Crystal, Symmetry, Functional, Result
NaGa(NH2)4, "P21/c, monoclinic", r²SCAN+rVV10, elastic constant (C44) 4.5 GPa; elastic constant (C55) 5.8 GPa; elastic constant (C66) 3.1 GPa; elastic constant (C15) 0.6 GPa; elastic constant (C25) -1.5 GPa; elastic constant (C35) 7.0 GPa
Ti3Ta2Nb7, "Immm, orthorhombic", r2SCAN, elastic constant (C11) 225 GPa; elastic constant (C12) 125 GPa; elastic constant (C13) 130 GPa; elastic constant (C22) 211 GPa; elastic constant (C23) 143 GPa; elastic constant (C33) 209 GPa
Zn2VO4, "C2/m, monoclinic", r²SCAN+U, elastic constant (C44) 57.5 GPa; elastic constant (C55) 64.1 GPa; elastic constant (C66) 45.8 GPa; elastic constant (C15) -58.5 GPa; elastic constant (C25) -64.0 GPa; elastic constant (C35) -93.2 GPa
Ba9Sr4Ca2, P-3m1, r2SCAN, elastic constant (C11) 20.2 GPa; elastic constant (C12) 6.0 GPa; elastic constant (C13) 4.0 GPa; elastic constant (C33) 22.9 GPa; elastic constant (C44) 5.4 GPa; elastic constant (C14) -3.8 GPa
RhSe, "R3m, rhombohedral", r2SCAN, elastic constant (C11) 229 GPa; elastic constant (C12) 93.5 GPa; elastic constant (C13) 91.1 GPa; elastic constant (C33) 160 GPa; elastic constant (C44) 43.1 GPa; elastic constant (C14) -3.4 GPa
Sc3Hf, "Pmm2, orthorhombic", r2SCAN, elastic constant (C44) 40.2 GPa; elastic constant (C55) 40.7 GPa; elastic constant (C66) 36.1 GPa
C16H18O6, P-1, r²SCAN+rVV10, elastic constant (C45) -3.0 GPa; elastic constant (C46) -1.3 GPa; elastic constant (C56) 2.3 GPa
Mg5Rh6Sb, "Immm, orthorhombic", r2SCAN, elastic constant (C44) 91.7 GPa; elastic constant (C55) 68.3 GPa; elastic constant (C66) 88.4 GPa
HfZr2Ni3PdAs4, "Pm, monoclinic", r2SCAN, elastic constant (C44) 74.2 GPa; elastic constant (C55) 60.0 GPa; elastic constant (C66) 75.4 GPa; elastic constant (C15) -3.2 GPa; elastic constant (C25) 1.9 GPa; elastic constant (C35) -17.0 GPa
Sc3Zn2Al4, "C2/m, monoclinic", r2SCAN, elastic constant (C44) 79.9 GPa; elastic constant (C55) 60.4 GPa; elastic constant (C66) 77.9 GPa; elastic constant (C15) -13.1 GPa; elastic constant (C25) 1.6 GPa; elastic constant (C35) -20.3 GPa
Sc2MnFeSi2C, Cm, r2SCAN, elastic constant (C46) 1.1 GPa
ScMoO2, "C2/c, monoclinic", r²SCAN+U, elastic constant (C11) 376 GPa; elastic constant (C12) 83.1 GPa; elastic constant (C13) 88.5 GPa; elastic constant (C22) 222 GPa; elastic constant (C23) 72.2 GPa; elastic constant (C33) 226 GPa